DFT results

When copper in an interstitial position (Cu_i) in c-In2O3 is calculated with r2SCAN with HSE06 band edges (remark: a lower state may be missing), the lower limit of the stable charge states is 0.00 e.
We ran RPBE//rev-vdW-DF2 on breakdown of CH2C already adsorbed on Si-terminated TaSi2(10-12) into CH2* and adsorbed C and found that its reaction barrier measured from the adsorbed reactant is 1.16 eV.
When one Pd atom on free-standing monolayer 1H-WSe2 with O in place of one Se of the upper face is calculated with r2SCAN+rVV10 (remark: not checked against measurements), the through-sheet diffusion barrier from above, starting at the landing site is 3.44 eV and the penetration barrier from below, relative to the landing site is 3.62 eV.
We ran B2GP-PLYP-D3(BJ)//ωB97X-D3(BJ) on the gas-phase dissociative electron attachment e⁻ + tmeda → (CH3)2NCHCH2N(CH3)2⁻ + H (parent molecule: tetramethylethylenediamine) (remark: not checked against measurements) and found that its thermochemical threshold at 0 K is 3.83 eV.
We ran r2SCAN-D4//ωB97X-D3(BJ) on the gas-phase dissociative electron attachment e⁻ + Ta(NEtMe)2 → Ta(NEtMe) + NEtMe⁻ (remark: not checked against measurements) and found that its thermochemical threshold at 0 K is 3.35 eV.
When the reaction cyclo[C(CH2CH3)CH2CH2CH2CHCH]* → cyclo[C(CH2CH3)CH2CH2CHCHCH]* + H* on Mo(111) is calculated with r2SCAN+rVV10//rev-vdW-DF2 (remark: the same calculation in rev-vdW-DF2 missed its lab check), the reaction barrier measured from the adsorbed reactant is 0.24 eV.
We ran PBE0-D3(BJ) on gaseous [SnMe2]2 and found that its shortest Sn-C bond length (center to ligand) is 2.160 Å, its longest center-to-ligand Sn-C distance is 2.198 Å, its q_IAO of the central Sn is 0.82 e, its Q_Bader of the central Sn is 1.07 e and its spacing between the two central atoms is 2.877 Å.
When the silicon–hafnium neutral-atom pair in isolation (lowest electronic state found, head-on collision, vs. center-of-mass energy) is calculated with scalar-relativistic CCSD(T) (remark: not checked against measurements), the r_min at 300 eV is 0.791 Å and the r_min at 1000 eV is 0.559 Å.
When a N3≡Ga• dangling bond near the Al2O3/Al0.25Ga0.75N(0001) interface (0.9 Å into the Al0.25Ga0.75N from interface 1, the Ga face, (0001), of Al0.25Ga0.75N against Al2O3, total charge 0, reaction: Ga• + HF → Ga-F + H) is calculated with RPBE + transition-state theory with a kT/h prefactor (remark: one path at one site in one model; the released atom ends up bonded, not free; the reactants have a lower arrangement; not checked against measurements), the log10 of the ZPE-corrected forward rate constant in s⁻¹ at 125 °C is 4.9 and the log10 of the ZPE-corrected forward rate constant in s⁻¹ at 400 °C is 8.4.
When a Ga atom (in CH4GaO; bonded to C and O, and to 2 O of the surface) of the adsorbed product of the step O-GaMe2* + H2O → O-GaMe(OH)* + CH4 (earlier: GaMe3 binds at O-H and loses Me as CH4) on amorphous InGaZnO4 with 6.9 OH per nm² (coverage 0.86 per nm²) is calculated with r2SCAN+rVV10 (remark: one small patch, and a learned potential made the glass; the surface is metastable, as it has a lower form; the product may have lower forms), the interatomic distance between bonded Ga and C atoms is 1.93 Å, the interatomic distance between bonded Ga and O atoms is 1.99 Å, the d_min(Ga_ads–O_surf) is 1.84 Å, the longest Ga–O bond length to the surface is 1.87 Å and the vertical position with respect to the top non-H surface atom prior to adsorption is 0.8 Å.
We ran ωB97M-V//ωB97X-D3(BJ) on the gas-phase dissociative electron attachment e⁻ + In(iPr)3 → In(iPr)2 + iPr⁻ (remark: not checked against measurements) and found that its thermochemical threshold at 0 K is 2.52 eV.
When CH2NH2* → CHNH2* + H* on the Si/Ti-terminated C54-TiSi2(131) surface (lattice parameters a < b < c) is calculated with RPBE//rev-vdW-DF2 (remark: not checked against measurements), the ΔE of reaction with adsorbates at infinite separation is 0.33 eV.